First-principles data

* Ni5PdPtFe [P4/mmm], Mn-on-Ni substitution (MnNi) (next to 4 Fe and 8 Ni), 1 in 20: DFT-PBEsol substitution energy 0.13 eV
* Mg6La2Si3 [P31m], neutral Mg vacancy (7-fold site), 66-atom cell, from the pure elements: PET-OMat-S (machine-learned potential) formation enthalpy 1.25 eV
* CuCo3Ru [R3m]: BEEF-vdW (remark: doubtful: it includes the strain energy of another functional's geometry) formation enthalpy 0.18 eV atom⁻¹
* Sn7Ge2Si5 [R3m], Al-on-Ge substitution (AlGe) (next to 1 Si and 3 Sn), 1 in 6: GAM (remark: doubtful: it includes the strain energy of another functional's geometry) substitution energy 1.37 eV
* Sc3Y5As7P [R3m]: DFT-HSE06 atomic volume 22.7 A^3/atom
* In4PAs3(11-20) surface [R-3m], 9.9 Å film: MS0 electronic density of states near the Fermi level (within about 0.2 eV) 0.392 states/eV per atom
* ZnCu2Pd9 [P4/mmm], neutral vacant Pd site (VPd) (site 1 of 4), 48-atom cell, from the pure elements: DFT-PBEsol formation enthalpy 1.27 eV
* Ru2MnAs [Fm-3m], Fe-on-Ru substitution (FeRu), 1 in 16: PBEsol+DMFT maximum long-time d-shell magnetic moment in the paramagnetic phase 3.478 μ_B, highest instantaneous on-site magnetic moment of the d electrons 3.648 μ_B
* ScSbTe(100) surface [I4/mmm], 10.3 Å film: DFT-HSE06 calculated band gap 0.00 eV
* MgCaBa6(100) surface [I4/mmm], 12.7 Å film: DFT-HSE06 calculated band gap 0.00 eV
* AlCoMn2(110) surface [P4mm], 4.0 Å film: DFT-HSE06 net spin moment 2.43 μB/atom
* CuAsSe2 [Pnma], Mn-on-Cu substitution (MnCu), 6.25% Mn: r2SCAN+D3(BJ) cell length a 6.159 Å, b-axis length 3.862 Å, lattice parameter c 14.73 Å, average distance from the dopant site to its 4 nearest neighbors 2.488 Å, per-atom volume change ΔV/V_0 1.140 %
* Rb4Hg2O [C2/m]: r2SCAN+D3(BJ)-ATM formation enthalpy -0.58 eV atom⁻¹
* WMoCrC3 [P3m1], (11-20) surface, 4.3 Å film: r2SCAN+rVV10 work function 4.47 eV
* GaZnAg3Mg [P2_1/m]: DFT-PBEsol formation enthalpy -0.10 eV atom⁻¹
* ZnY4N3 [P6_3/mmc], neutral native N interstitial (N_{i}), 48-atom cell: DFT-r2SCAN maximum atomic displacement in the host lattice 0.161 Å